DFT results

Formula	Symmetry	Method	Result
Na4PdIn3O8	C2/m	r²SCAN	mean spins with what they induce (Pd) 1 μB
BaAg3F6	Cmmm	r²SCAN	energy above hull 57 meV/atom; cohesive energy 3.66 eV/atom; density 5.27 g/cm³